Simulation summary

Within ωB97M-V/SMD//B3LYP-D4 with no outer waters, the aqueous species Al(C5HF6O2)(H2O)4²⁺ (octahedral, singlet, ligand bound by 2 carbonyl O; ligand, in any protonation state: hexafluoroacetylacetonate) is found to have a HOMO energy of -10.241 eV, a LUMO energy (may be a diffuse state) of -0.948 eV, a continuum solvation energy of -962.8 kJ/mol and a dipole moment (about the center of mass) of 27.98 D.

Within PBEsol ΔSCF on r2SCAN+rVV10 geometries, a C atom (in C13H17HfO; bonded to 3 C and Hf; one of 2 alike) of reacted Hf(MeCp)2Me(OMe) (split into C13H17HfO (on Ru) and CH3 (on Ru)) on Ru(0001) (clean surface) (surface concentration Γ = 0.63 nm⁻²) (remark: not checked against measurements; other products may be lower) is found to have a core-level C 1s binding-energy shift (relative to C bonded to 3 C and Hf in gaseous Hf(MeCp)2Me(OMe), after adding the adsorbate-free surface's work function) of -0.18 eV.

Within RPBE//PBE0-D3(BJ), the gas-phase reaction AlH(CH3)F → Al(CH3)F + H (remark: not checked against measurements) is found to have a reaction enthalpy at 298 K of 322.5 kJ/mol.

HN(CH3)2/HfN(100) with mixed Hf/N termination was studied in detailed balance with unit sticking on r2SCAN+rVV10//rev-vdW-DF2 (remark: the same calculation in rev-vdW-DF2 missed its lab check on binding energies; the program warned about an electronic state), where its log10 of the desorption rate constant in s⁻¹ (200 °C) equals 3.2, its log10 of the desorption rate constant in s⁻¹ (300 °C) equals 5.5 and its log10 of the desorption rate constant in s⁻¹ (400 °C) equals 7.1.

The H–Sc complex (H_i–Sc_Ga) in α-GaN (total spin moment of 1 μB in the 0 charge state and 0 μB in the -1 charge state) was studied in HISS (remark: one charge is never the lowest (negative U); the pair isn't bound at some charges; this method missed its lab check), where its transition level above valence band (0/-1) equals 1.90 eV and its transition level below conduction band (0/-1) equals 2.16 eV.

Within r2SCAN+rVV10, a ferroelectric o-phase (Pca21) Hf0.5Zr0.5O2 (001) layer between two grounded W (110) contacts (8 cation planes thick, ordered alloy, bcc W strained to fit the film, abrupt single-domain model, polarization counted from cubic fluorite, with 1/6 O added for each outermost cation at its top interface, polarized away from the top interface, at the interface that the polarization points away from) (remark: not checked against measurements) is found to have an areal density of contacts from the film's O to the electrode's W of 20.2 per nm², a shortest length of contacts from the film's O to the electrode's W of 1.95 Å, a mean length of contacts from the film's O to the electrode's W of 2.16 Å, an areal density of contacts from the film's Hf to the electrode's W of 12.6 per nm², a shortest length of contacts from the film's Hf to the electrode's W of 2.90 Å and a mean length of contacts from the film's Hf to the electrode's W of 3.50 Å.

Vacancy-assisted Co migration in TaN in P-6m2, no. 187 (on the N sublattice, in a pair with one N vacancy) was studied in PBEsol on r2SCAN geometries (remark: not checked against measurements), where its solute-vacancy binding energy (positive if they attract) equals 1.45 eV.

Within transition-state theory on HSE06-D3(BJ)//r2SCAN+rVV10, bis(cyclopentadienyl)dimethylhafnium adsorbed on a full inhibitor layer of (dimethylamino)trimethylsilane (bound by SiMe3(NMe2) + H* → SiC3H9* + C2H7N; 2.8 per nm²) on amorphous SiO2 with 4.1 OH per nm² (1.45 nm² cell, gas at 10 Pa) (remark: not checked against measurements; one patch of a glass that a learned potential made; the slab has a lower form; with estimated vibrations) is found to have a log10 of the equilibrium fractional coverage by the intact molecule, ignoring reactions (250 °C) of -8.6.

Hf0.5Zr0.5O2 (polar orthorhombic Pca2₁) doped with Ga on 12.5% of the cation sublattice and charge-balanced by vacancies on 3.12% of O sites ((001) growth plane, -2% biaxial strain, disorder represented by a single quasi-random Hf14Zr14Ga4O62 supercell) was studied in r2SCAN+rVV10, where its effective coordination number of Ga equals 5.1, its mean bond length of Ga equals 1.955 Å, its effective coordination number of Hf equals 6.5, its mean bond length of Hf equals 2.106 Å, its effective coordination number of Zr equals 6.5 and its mean bond length of Zr equals 2.118 Å.

Within LAK on r2SCAN geometries, an H atom (of a hydroxyl; nearest O at 0.982 and 1.83 Å; its O has In at 2.15 Å (which has 5 O), In at 2.19 Å (5 O)) at interstitial H (charge -1; as a hydroxyl; nearest metals In at 2.7 Å, In at 2.7 Å, In at 2.7 Å, Ga at 2.8 Å and In at 3.2 Å) in amorphous In-Ga mixed oxide with a molar In-to-Ga ratio of 3:1 (remark: such values missed their lab check, which had only other elements; a learned potential made the glass; metals trap two of the electrons, and in HSE06 such forms are almost never as stable as charge +1; includes a lasting rearrangement of the glass) is found to have a quadrupole coupling C_Q of ²H of 0.240 MHz and a field-gradient asymmetry η of 0.05.

wurtzite GaN co-doped with Li (2.08% of cation sites) and Si (4.17% of cation sites) (zero stress, one Ga45Si2LiN48 special quasirandom structure (SQS)) was studied in PBEsol (remark: not checked against measurements), where its lattice constant a equals 3.173 Å and its lattice constant c equals 5.169 Å.

a pair of neutral V and Tc atoms in vacuum (lowest electronic state found, relative to the separated-atom limit) was studied in scalar-relativistic ωB97M-V (remark: not checked against measurements), where its interaction energy (1.2 Å apart) equals 28.40 eV, its interaction energy (1.3 Å apart) equals 13.83 eV, its interaction energy (1.4 Å apart) equals 5.454 eV, its interaction energy (1.5 Å apart) equals 0.970 eV and its interaction energy (1.6 Å apart) equals -1.122 eV.

Within HSE06, a dangling bond on a Si atom back-bonded to three Si, near the interface between SiO2 and Si-strained Si0.75Ge0.25(001) (0.8 Å into the Si0.75Ge0.25 from interface 2, total charge 0, reaction: Si• + H2O → Si-OH + H) (remark: one path at one site in one model; the bonds that change differ from those named; the released atom ends up bonded, not free; the reactants have a lower arrangement; not checked against measurements) is found to have a forward barrier of 0.98 eV and a reaction energy (final less initial state) of 0.06 eV.

O on C's site in 4H-SiC in P63mc (4H polytype, charge +1, spin 1/2, on the hexagonal site of C, about Cs symmetry, nucleus: C with 4 Si at 1.85 to 1.88 Å, 1.85 Å from the atom with the most spin) was studied in HSE06, where its principal ¹³C hyperfine value (smallest in size) equals -0.99 MHz, its principal ¹³C hyperfine value (middle in size) equals -1.16 MHz, its principal ¹³C hyperfine value (largest in size) equals 9.03 MHz and its core-polarization part of the isotropic ¹³C hyperfine coupling equals -1.81 MHz.

Within scalar-relativistic Hartree-Fock, a pair of neutral Kr and Bi atoms in vacuum (lowest-energy electronic solution found, head-on encounter, energy as ECM) (remark: not checked against measurements) is found to have a distance of closest approach (at 300 eV) of 0.988 Å, a distance of closest approach (at 1000 eV) of 0.729 Å and a distance of closest approach (at 3000 eV) of 0.527 Å.

Within TASK, near-interfacial V_O defect containing 2 added H atoms, a-HfO2 on a-In2O3 (distance from interface 1 into the amorphous HfO2: 0.0 Å) (remark: one site in one model; the glass itself may hold the carrier; the passivant doesn't stay bonded at the defect; a nearby site is lower; a lower state of another sort isn't counted; its depth differs with its charge; the same calculation in HSE06 missed its lab check) is found to have a transition level above valence band of amorphous In2O3 (+4/+2) of 1.89 eV.

Rh at a substitutional site (Rh_Si) in diamond cubic Si (ground-state configuration in each charge state) was studied in r²SCAN, where its lowest principal value of the elastic dipole (positive if it expands the crystal) (charge 0) equals -5.3 eV, its middle principal value of the elastic dipole (positive if it expands the crystal) (charge 0) equals -4.5 eV and its highest principal value of the elastic dipole (positive if it expands the crystal) (charge 0) equals 3.3 eV.

Within r2SCAN on r2SCAN+rVV10 geometries, one H2O molecule in a-SiC:H (42 at.% H, Si40C44H60) (at one supercell's bottleneck, with a closest H–H contact of 1.77 Å and its centre 1.59 Å from the nearest atom of the empty host) (remark: not checked against measurements; the glass is a bond-switching model; what the saddle joins is unconfirmed; the barrier is only a lower bound for its path; a lower path may be missing) is found to have a barrier to permeation (highest point of the easiest path through the glass, relative to the free gas) of 0.60 eV and a barrier to diffusion (highest point of the easiest path through the glass, relative to the lowest site) of 0.82 eV.

The reaction Hf* + Cl* + CH4(g) → Hf(CH3)* + HCl(g) at a top Hf atom (originally bonded to 4 O and 3 Cl) on chlorinated (-111)-oriented slab of monoclinic HfO2 with 9.2 × 10¹⁴ chlorine atoms per cm² (1.31 nm² surface cell) was studied in ωB97M-V//r2SCAN+rVV10 (remark: not checked against measurements; includes the strain of a crowded layer; may include a rearrangement of the surface), where its reaction energy of the ligand's uptake equals 2.00 eV.

one Ni atom on unsupported monolayer h-BN with a four-atom pore (one N and its three neighbours missing) (where the atom settles on the sheet) was studied in r2SCAN+rVV10 (remark: this method missed its lab check), where its distance from the sheet's mid-plane equals 0.02 Å.

Within ωB97M-V//ωB97X-D3(BJ), the dissociative attachment of a free electron to RuHCl (gas phase, products RuCl⁻ and H) (remark: not checked against measurements; a ground state's spin is unsure) is found to have a thermochemical threshold energy at 0 K of 1.01 eV.

The ligand transfer F* + HCl → Cl* + HF, which hands Cl to a top La atom (originally bonded to 9 F) on LaF3 (0001) (1.33 nm² surface cell) was studied in r2SCAN+rVV10, where its zero-point correction to the activation barrier (from the adsorbed state) equals 0.01 eV, its zero-point correction to the transition-state energy (relative to the separated reactants) equals 0.06 eV, its zero-point correction to the adsorption energy before reaction equals 0.05 eV and its zero-point correction to the reaction energy (from the separated reactants to the separated products) equals 0.05 eV.

C segregant at the coincidence interface between Cu(111) and β-Si3N4(0001) (A = 0.50 nm² per solute, coincidence lattice of 9:1 surface meshes, azimuthal rotation 0°, Si3N4 strained by -0.3% and -0.3%) was studied in RPBE (remark: the same calculation in r2SCAN missed its lab check; an idealized interface, with no sites tried inside the Si3N4; the conductor would break within itself first; the fracture surfaces are metastable; includes a transfer of charge that parted faces wouldn't have), where its Rice-Wang change in the work of separation per solute atom (negative if embrittling) (solute on the Si3N4 fracture surface) equals -0.51 eV.

Within B2GP-PLYP-D3(BJ)//ωB97X-D3(BJ), gaseous TaOI2 (name: diiodooxotantalum) (remark: not checked against measurements; a ground state's spin is unsure) is found to have an adiabatic electron affinity of 1.86 eV.